crystal & space group & system & experiment & theory & theoretical band gap [eV] \\
\hline
copper disulfide (CuS$_{2}$) & #166 & - & CuS2 (pyrite, Pa-3): band gap = 0 eV (a metal, no gap) & r2SCAN meta-GGA & 0.00 \\
NaLi2Sb & Fm-3m & - & - & DD-r2SCANH with spin-orbit coupling & 1.48 \\
CsTlI4 & I-4 & - & - & HSE06 hybrid DFT & 2.44 \\
lithium cyanamide (Li$_{2}$CN$_{2}$) & #139 & - & - & DD-r2SCANH & 6.65 \\
KMgBr$_{2}$Cl & #63 & - & - & HSE06 hybrid DFT & 5.46 \\
Ra$_{3}$SnSeS$_{3}$ & #160 & - & - & r2SCAN+rVV10 & 1.84 \\
Be$_{3}$WN$_{4}$ & #215 & - & - & DD-r2SCANH with spin-orbit coupling & 4.71 \\
ZrICl$_{3}$ & #7 & - & - & HSE06+D3 & 3.25 \\
CuInAl$_{4}$S$_{8}$ & #160 & - & - & HSE06 hybrid DFT & 2.02 \\
BaCrO$_{3}$ & #123 & - & - & HSE06 hybrid DFT & 1.81 \\
BiPaO$_{4}$ & #166 & - & - & r2SCAN meta-GGA & 3.11 \\
tin tungstate (SnWO$_{4}$) & #14 & - & SnWO4 (β (cubic), P213): band gap = 2.7 eV (direct, approximate) & HSE06 hybrid DFT & 3.14 \\
lithium hexafluorozirconate (Li$_{2}$ZrF$_{6}$) & #14 & - & - & r2SCAN meta-GGA & 7.05 \\
LiSc & #221 & - & - & r2SCAN+rVV10 & 0.00 \\
ordered MnSe$_{0.75}$S$_{0.25}$ & #166 & - & - & HSE06 hybrid DFT & 2.38 \\
Ag2SeI6 & C2/m & - & - & HSE06 hybrid DFT & 1.14 \\
K2TeSe2 & Cmc21 & start: r²SCAN & - & GW (G0W0@r2SCAN) & 1.69 \\
TlTcO4 & I41/a & - & - & HSE06 hybrid DFT & 2.83 \\
BaH$_{2}$S$_{2}$ & #166 & - & - & HSE06 hybrid DFT & 4.14 \\
BaZr$_{2}$SnO$_{6}$ & #160 & - & - & DD-RSH-CAM with spin-orbit coupling & 4.62 \\
Nb$_{2}$TeO$_{7}$ & #14 & - & - & HSE06 hybrid DFT & 3.00 \\
GeTeSe & #24 & - & - & HSE06 hybrid DFT & 1.27 \\
Ba$_{3}$Ti$_{2}$GeO$_{9}$ & #8 & - & - & DD-RSH-CAM with spin-orbit coupling & 4.85 \\
ordered Ba$_{0.5}$Ca$_{0.5}$Cl$_{4}$ & #10 & - & - & HSE06 hybrid DFT & 3.71 \\